Calculated properties

| formula | space group | method | result |
|---|---|---|---|
| trigonal TaMoTeF15 | P-3 | HSE06 | theoretical smallest direct band-gap energy E_g,dir 4.28 eV |
| triclinic Bi3GeVMoO12 | P1 | HSE06 | theoretical smallest direct band-gap energy E_g,dir 3.22 eV |
| Ta2NbO4(PO4)2F | P21/c | HSE06 | theoretical smallest direct band-gap energy E_g,dir 4.29 eV; theoretical E_g^SOC 4.26 eV |
| hexagonal Sr3Ag2S4 | P63mc | HSE06 | theoretical smallest direct band-gap energy E_g,dir 2.66 eV; theoretical E_g^SOC 2.63 eV |